First-principles data

| crystal | symmetry | case | functional | result |
|---|---|---|---|---|
| Ni2RuRh5 | I4/mmm | 99Ru Mössbauer spectrum | DFT-r2SCAN | chemical isomer shift of Ru relative to ruthenium metal -0.08 mm/s; Ru Mössbauer quadrupole coupling constant e²qQ 0.05 mm/s; EFG tensor eigenvalue Vzz for Ru 0.63 ×10²¹ V/m²; EFG asymmetry parameter η at the Ru site 0.00 |
| C₁₂H₁₂AgN₃O₃S | #2 | - | r2SCAN+rVV10 | mh* (16° from b) 31 m0 |
| C₁₈H₁₀Cl₂O₂S₂ | #2 | - | r2SCAN+rVV10 | mean C Bader volume 9.3 Å3; mean H Bader volume 6.1 Å3; mean O Bader volume 17.1 Å3; mean S Bader volume 23.6 Å3; mean Cl Bader volume 28.8 Å3 |
| YPd7P2 | I4/mmm | - | DFT-r2SCAN | σ_abs/V for a small spherical nanoparticle in water at λ = 400–700 nm 15 μm²/μm³; σ_abs/V for a small spherical nanoparticle in water at λ = 700–1350 nm 5.8 μm²/μm³ |
| PtAu₃Zn₈ | #69 | - | DFT-r2SCAN | bulk modulus B 73 GPa |
| ScHfPt | #62 | - | DFT-r2SCAN | number of electrons in occupied 3d states per Sc atom 1.7; occupied Sc 3d band center relative to the Fermi level -1.89 eV; number of electrons in occupied 5d states per Hf atom 3.1; occupied Hf 5d band center relative to the Fermi level -2.42 eV; number of electrons in occupied 5d states per Pt atom 8.8; occupied Pt 5d band center relative to the Fermi level -4.23 eV |
| TmPdAl | #62 | - | DFT-r2SCAN | σ_abs/V for a small spherical nanoparticle in water at λ = 400–700 nm 20 μm²/μm³; σ_abs/V for a small spherical nanoparticle in water at λ = 700–1350 nm 4.5 μm²/μm³ |
| CaPd₃Ti₄O₁₂ | #204 | - | DFT-r2SCAN | r2SCAN Eg w/o SOC 0.78 eV |